Computed values

formula & symmetry & system & functional & formation energy [eV] \\
\hline
orthorhombic Ru$_{2}$IrCuAl$_{4}$ & #47 & neutral $\mathrm{V_{Al}}$ (next to 4 Cu and 4 Ru), 32-atom supercell, elemental reference states & GGA-PBE & 2.29 \\
cubic gallium(III) nitride & - & neutral $\mathrm{V_{Ga}}$, supercell of 32 atoms, under nitrogen-rich conditions & SevenNet-0 (machine-learned potential) & 6.31 \\